## PbGeCSe (P3m1)
DFT-LDA results
DOS near E_F (about ±0.2 eV): 0.346 states/eV per atom
average Fermi velocity: 8.164 10⁵ m/s

## EuRh4B (P6/mmm)
PBE+U results
maximum local spin moment: 6.640 μ_B

## Hf3TiN4 (R-3m), +3% biaxial strain in the (0001) plane
DFT (PBEsol) results
DOS near E_F (about ±0.2 eV): 0.325 states/eV per atom
strain energy: 28.02 meV/atom
avg. in-plane stress (+ = tension): 13.79 GPa

## WMoO6 (Cmm2), relaxed from Cmm2 form 1
DFT (PBEsol) results
heat of formation: -2.11 eV atom⁻¹